Simulation summary

DFT (r2SCAN) run on PdNi2Ge4 (space group #166), +1.5% biaxial strain in the (0001) plane (remark: without LO-TO splitting) finished: ω_max(Γ) = 266 1/cm
PET-MAD-S 1.6 (machine-learned potential) run on hexagonal vanadium disilicide finished: lowest zone-center optical phonon frequency (negative if imaginary) = 176.9 1/cm
AK13 run on Ba3SiSe4O (space group #160) finished: orientationally averaged electronic relative permittivity εr,∞ = 4.240, long-wavelength refractive index n∞ averaged over polarisation directions = 2.059, optical birefringence (extraordinary minus ordinary) = -0.218
DFT (r2SCAN) run on In4P3Sb (space group Pmm2) (remark: doubtful: the gap is so narrow that the bands may be inverted) finished: electron band mass = 0.04 m_e